When a (110)-oriented surface of Sc5Zn4Al (P4/mmm) (slab thickness = 9.3 Å) is calculated with r²SCAN, the surface energy is 1.47 J/m2. We ran r²SCAN on the (110) surface of Ti2Ru3Ni2Al3 (C2/m) (8.0 Å film) and found that its surface energy is 2.44 J/m2. When the (10-10) surface of Hf2Ni4ZnAl (P-3m1) (10.5 Å film) is calculated with HSE03 (remark: doubtful: it includes the strain energy of another functional's geometry), the surface energy is 2.42 J/m2. We ran r²SCAN on a (100)-oriented surface of Cd3SnSe4 (I-42m) (slab thickness = 6.2 Å) and found that its surface energy is 0.53 J/m2. When a (010)-oriented surface of NbW (Cmmm) (slab thickness = 11.3 Å) is calculated with GGA-PBEsol, the surface energy is 2.95 J/m2. When a (100)-oriented surface of MgZn2S3 (I-4m2) (slab thickness = 3.8 Å) is calculated with AM05 (remark: doubtful: it includes the strain energy of another functional's geometry), the surface energy is 0.44 J/m2. We ran HISS on the (11-20) surface of Ba2Pt2Al (R-3m) (6.5 Å film) (remark: doubtful: it includes the strain energy of another functional's geometry) and found that its surface energy is 0.60 J/m2. We ran r²SCAN on the (10-10) surface of YZrP2 (R-3m) (6.6 Å film) and found that its surface energy is 2.00 J/m2. When the (001) surface of rock-salt SrS (Fm-3m) (14.9 Å film) is calculated with GGA-PBEsol, the surface energy is 0.44 J/m2. We ran PET-OMat-S (machine-learned potential) on a (10-10)-oriented surface of Y2Ni3Cu (P63/mmc) (slab thickness = 13.2 Å) and found that its surface energy is 1.20 J/m2. We ran r2SCAN+rVV10 on a (100)-oriented surface of NiAuSn3 (P21/c) (slab thickness = 13.1 Å) and found that its surface energy is 0.62 J/m2. We ran optB88-vdW on a (100)-oriented surface of CaBe2Ge2-type SrPd2Sb2 (slab thickness = 11.6 Å) (remark: doubtful: it includes the strain energy of another functional's geometry) and found that its surface energy is 0.72 J/m2. We ran HSE on the (001) surface of TiV5W6 (Immm) (19.5 Å film) (remark: doubtful: it includes the strain energy of another functional's geometry) and found that its surface energy is 3.25 J/m2. When a (100)-oriented surface of ordered Sr0.5Ca0.5Si2 (I-4m2) (slab thickness = 4.3 Å) is calculated with r²SCAN, the surface energy is 0.91 J/m2. We ran r²SCAN on a (010)-oriented surface of Ru2Co3Ni2 (Cm) (slab thickness = 5.3 Å) (remark: doubtful) and found that its surface energy is 2.54 J/m2. We ran r²SCAN on a (10-10)-oriented surface of Sc4CoPd2Zn (R-3m) (slab thickness = 5.3 Å) and found that its surface energy is 1.52 J/m2.